Ba₂ZrWO₆ in No. 139
functional: r2SCAN+U
volume: 14.3 Å³/atom

Sr₂NiIn₂Sn₄ in No. 139
functional: r²SCAN
mean Bader basin volume (Sr): 19.7 Å³
mean Bader basin volume (Ni): 16.2 Å³
mean Bader basin volume (In): 27.1 Å³
mean Bader basin volume (Sn): 31.3 Å³